DFT results

1. ZrSnHf₂O₈ (Cmmm), superlattice with 1/1 periodicity: SevenNet-l3i5 (machine-learned potential) mean atomic volume 12.9 Å3/atom
2. PdPtGeSi (Pm), superlattice with 1/1 periodicity: PET-MAD-S 1.6 (machine-learned potential) mean atomic volume 15.7 Å3/atom
3. Pb2Sn2SeSTe2 (Pm), 2 + 2 superlattice: PBE mean atomic volume 31.0 Å3/atom
4. Zn₃Cd₃S₂Se₂Te₂ (Pc), superlattice with 2/2 periodicity: PET-OMat-S (machine-learned potential) mean atomic volume 27.2 Å3/atom